1. MnSnGeO6 (P42nm): r2SCAN+U electron occupation of the 3d subshell per manganese atom 4.7, occupied Mn 3d band center relative to the valence band maximum -4.40 eV, electron occupation of the 5s subshell per tin atom 0.6, occupied Sn 5s band center relative to the valence band maximum -7.04 eV, electron occupation of the 5p subshell per tin atom 0.8, occupied Sn 5p band center relative to the valence band maximum -4.58 eV